{"formula": "ZnTe", "sg": "F-43m", "case": "Zn migration by the interstitial mechanism, charge: 2, path: the easiest", "xc": "r2SCAN+rVV10 on a learned potential's paths", "E_mig [eV]": 0.32}
{"formula": "K2(H6TeO6)(SeO4)", "sg": "C2/c, #15", "case": "(11-1)-oriented surface, terminated by KO (out of KO2), with O (out of OSe), Se (out of OSe), O, H, O (out of KO2) and 2 H beneath, from the bulk band edges", "xc": "HSE", "CBM depth below vacuum [eV]": 2.54}
{"formula": "InGaZnO4", "sg": "P2/m", "case": "Zn on Ga's site next to a vacancy of Ga, an ordered alloy", "xc": "HSE", "remark": "Zn_Ga–v_Ga(-4) may not be converged", "(3−/4−) thermodynamic transition level above the valence band edge [eV]": 2.38, "(3−/4−) thermodynamic transition level below the conduction band edge [eV]": 0.61}
{"formula": "NiAs-type TiSe", "sg": "P63/mmc, #194", "case": "(0001)-oriented surface, terminated by half a layer of Se, with Ti beneath", "xc": "r²SCAN", "E_surf [J/m2]": 1.27}